Compound & Space group & Method & Result \\
\hline
Ba$_{2}$Sr$_{2}$Zn & I4/mmm & DFT-r2SCAN & Ba magnetic moment 0.04 Bohr magnetons; Zn magnetic moment 0.14 Bohr magnetons \\
Ti$_{6}$NbIn$_{3}$ & P2$_{1}$/m & DFT-r2SCAN & Nb magnetic moment -0.10 Bohr magnetons \\
CuMn$_{5}$Te$_{8}$ & F$\bar{4}$3m & r2SCAN+rVV10 & Cu magnetic moment -0.11 Bohr magnetons \\
CaLaFeMoO$_{6}$ & Pc & r2SCAN+U & Fe magnetic moment 3.94 Bohr magnetons; Mo magnetic moment -0.99 Bohr magnetons \\
MnNi$_{12}$Si$_{3}$ & P4/mmm & DFT-r2SCAN & Mn magnetic moment 3.57 Bohr magnetons \\
RbPu$_{2}$Br$_{5}$ & I4/mcm & r2SCAN+rVV10 & Pu magnetic moment 5.49 Bohr magnetons \\
Y$_{5}$InGe$_{2}$ & I4/mcm & DFT-r2SCAN & In magnetic moment 0.03 Bohr magnetons \\
ScHf$_{4}$In$_{5}$ & P4/mmm & DFT-r2SCAN & Sc magnetic moment 0.46 Bohr magnetons \\